DFT results

| Formula | System | Theory | Remark | Minimum Ta-Ta distance [angstrom] | Nearest-neighbour Ta–Cu spacing (minimum) [angstrom] | Bader charge of the Ta solute [e] | Δδn (normal expansion, relative to clean GB) [angstrom] |
|---|---|---|---|---|---|---|---|
| Ta at the Σ9 (111)/(-1-15)[1-10] asymmetric tilt grain boundary in fcc Cu | Cu-site substitution, solute areal density 3.01 nm⁻² | r2SCAN meta-GGA | a lower structure may exist; the solute changed the boundary's structure | 2.53 | 2.71 | 0.85 | 0.18 |